Compound & Symmetry & Theory & Mean interband ε2 from 800 to 2500 nm \\
\hline
PtIrNbTi & Pmmm & r2SCAN meta-GGA & 23 \\